## polar orthorhombic (Pca21) ZrO2 with In on 6.25% of the cation sites and compensating vacancies on 1.56% of the O sites, (001) film at -2% biaxial strain, one quasi-random Zr30In2O63 cell
r2SCAN results
remark: not checked against measurements
lattice parameter a: 5.180 Å
b-axis lattice constant: 4.978 Å
c-axis lattice parameter: 5.181 Å

## rhombohedral perovskite lanthanum aluminate, Si substituting for Al (SiAl), energetically preferred configuration in each charge state
HSE06 results
remark: rough, as the host's stress is far from linear; not checked against measurements
hydrostatic strain-induced shift in formation energy for charge state q = +1 at ΔV/V = -1.5%, with E_F at the valence band maximum: -85 meV
hydrostatic strain-induced shift in formation energy for charge state q = +1 at ΔV/V = +1.5%, with E_F at the valence band maximum: 82 meV
strain-induced shift in formation energy under +2% in-plane biaxial strain on (001), q = +1, E_F = E_VBM: 265 meV
formation energy relative to the unstrained crystal at -1% strain under [100] uniaxial stress, charge +1, Fermi energy at the valence band edge: 59 meV
formation energy relative to the unstrained crystal at +1% strain under [100] uniaxial stress, charge +1, Fermi energy at the valence band edge: 55 meV

## α-quartz SiO2 (space group P3221), Bi on Si's site
r2SCAN results
Q_Bader(Bi), q = +1: 2.58 e
Q_Bader(Bi), q = -1: 2.02 e
Q_Bader(Bi), q = -3: 1.62 e

## gas-phase reaction MoCp(allyl)(CO)2 + NH3 → MoCp(NH2)(CO)2 + propene
ωB97M(2)//PBE0-D3(BJ) results
remark: not checked against measurements
enthalpy change of the reaction at 298 K: 75.7 kJ mol⁻¹

## clean Mo(110), ordered monolayer of the carboxylic acid C19H38O2 (R-COOH → RCOO* + ½ H2, R = octadecyl), molecular coverage 3.58 nm⁻², 1 per periodic cell
rev-vdW-DF2 results
remark: this kind of calculation missed its lab check; such tilts were far too large; a carboxylate has bent over, and binds through its carbon too
chain tilt with respect to the substrate normal: 53 °

## EI fragmentation MoOCl(NH2) + e⁻ → [NH2]⁺ + MoOCl + 2e⁻ (gas phase)
PBE0-D3(BJ)//ωB97X-D3(BJ) results
remark: not checked against measurements; a ground state's spin is unsure
E_th (thermochemical, 0 K): 14.74 eV

## Al2O3 (alumina) (space group No. 167), cleavage fracture on (11-20) planes, corundum prototype, both fracture faces ending in O planes originally 0.54 Å apart
PBEsol on rescaled r²SCAN geometries results
remark: not checked against measurements
ideal work of separation to form two surfaces relaxed with (1×1) periodicity: 4.31 J/m2
sum of the unrelaxed surface energies of the two cleavage faces (γ_1 + γ_2): 5.71 J/m2
σ_max of the rigid traction–separation curve (estimated at the r²SCAN peak position): 46.7 GPa

## hydroxylated monoclinic ZrO2(-111), with 4.5 bridging OH per nm², reaction O-H* + Ru(EtCp)2 → O-Ru(EtCp)* + EtCpH (Ru(EtCp)2 = bis(ethylcyclopentadienyl)ruthenium) at a full inhibitor layer of (dimethylamino)trimethylsilane (bound by SiMe3(NMe2) + H* → SiC3H9* + C2H7N; 3.0 per nm²), less one molecule per cell,, 1.33 nm² cell
optB88-vdW//r²SCAN+rVV10 results
remark: not checked against measurements
transition-state energy relative to the separated reactants: 1.79 eV
energy barrier with respect to the adsorbed state: 2.99 eV
inhibitor-induced shift in transition-state energy (inhibited minus uninhibited surface, each at its best site): 1.26 eV
ΔE_rxn (separated reactants → adsorbed products): 1.06 eV
ΔE_r for non-interacting reactants going to non-interacting products: 0.83 eV